Computed values

I4/mmm Pt₂Si(101) on a P4₂/nmc ZrO₂(001) substrate; r2SCAN+rVV10; minimum interfacial distance: 1.75 Å; interface dipole potential step ΔV: 0.862 eV
Fm-3m Co₂MnSi(110) on a Fm-3m K₂Te(110) substrate; r2SCAN+rVV10; minimum interfacial distance: 2.69 Å; interface dipole potential step ΔV: 2.68 eV
Fm-3m Ag(100) on a Pnma LaLuO₃(001) substrate, coincidence cell 4; r2SCAN+rVV10; minimum interfacial distance: 2.26 Å; interface dipole potential step ΔV: 1.14 eV
R32 Ni₃Se₂(10-11) on an I4/mmm SnF₄(001) substrate; r2SCAN+rVV10; minimum interfacial distance: 2.07 Å; interface dipole potential step ΔV: -2.33 eV